Zn2Tl3Cs2F9 in I4/mmm was studied in an optimally tuned hybrid with spin-orbit coupling, where its theoretical E_gap equals 6.78 eV.